bare (110)-oriented molybdenum surface, ordered monolayer of the phosphonic acid C11H25O3P (R-PO(OH)2 → RPO3H* + ½ H2, R = undecyl), 3.58 molecules/nm², 1 per cell by r²SCAN+rVV10 on rev-vdW-DF2 geometries (remark: not checked against measurements) => monolayer formation energy per molecule from the uncoated substrate and the vapor (negative values favorable) -3.66 eV, φ (uncoated substrate) 4.76 eV
hcp Ru (20-21)[1-210] symmetric tilt grain boundary containing Zn, 1 solute atom per 0.72 nm² by r2SCAN meta-GGA (remark: only its sign was checked against measurements; the host has moments that may be an artifact) => free-surface minus interface segregation energy per solute atom (Rice-Wang, negative = embrittling), with the most stable site on either fracture surface -0.82 eV, ΔW_sep per unit area with the solute on its preferred fracture surface, at the most stable site -0.18 J m⁻²